First-principles data

compound; space group; theory; remark; result
WPdNi6; P4/mmm; PET-OMat-S (machine-learned potential); without LO-TO splitting; maximum zone-center phonon frequency (no LO-TO splitting) 264 cm^-1
Pb3SnHg2Te6; P3m1; HSE06; -; calculated VBM–CBM gap 0.00 eV